DFT-HSE06 run on tungstenite (WS2) [P63/mmc], (Ta(W)–N(S)) defect complex, 2H polytype, at the measured lattice, charge -1, Cs symmetry, local vibrational mode: the 2nd highest of 4, mainly a stretch of Ta-N finished: ν_harm = 613 cm⁻¹